Simulation summary

Calculations on PbZr4O2(10-15) surface (space group P6_3/mmc) with DFT (r2SCAN) yield a WF of 3.56 eV.
With DFT (r2SCAN), we obtain for PtK3O4 (space group P4/mmm) a crystal density of 4.43 g/cm³, an energy relative to competing phases of 53 meV/atom and a cohesive energy of 3.63 eV atom⁻¹.
Calculations on SnPbGe2Se4 (space group Pm) with DFT (r2SCAN) yield a modulus of rigidity (G) of 15 GPa and a Young modulus of 37 GPa.
With DFT (r2SCAN), we obtain for the (100) surface of tin(II) telluride (SnTe) (space group Pnma) a surface formation energy of 0.11 J m⁻².
Calculations on In12Ba10OSe9 (space group Cm) with r²SCAN+rVV10 yield a formation energy per atom of -1.42 eV atom⁻¹.
Calculations on Al3Ru8Ge4Si3 (space group P4mm) with DFT (r2SCAN) yield a mean atomic volume of 13.8 A^3/atom.
Calculations on PtCo3C (space group Pm-3m) with DFT (r2SCAN) yield a magnetization M of 1.13 Bohr magnetons per atom.
With DFT (r2SCAN), we obtain for Ta9Na8N18(33-2) surface (space group C2/m) a WF of 4.51 eV.
Calculations on Pt6Co3Nb20Si (space group Pm) with DFT (r2SCAN) yield a formation energy per atom of -0.40 eV atom⁻¹.
With DFT (r2SCAN), we obtain for Hf10Ge7(0001) surface (space group P-31m) a WF of 3.39 eV.
Calculations on RuNi2Ta(001) surface (space group P4/mmm) with DFT (r2SCAN) yield a surface formation energy of 2.84 J m⁻².
Calculations on Al5Co2 (space group P6_3/mmc) with DFT (r2SCAN) yield a magnetization M of 0.00 Bohr magnetons per atom.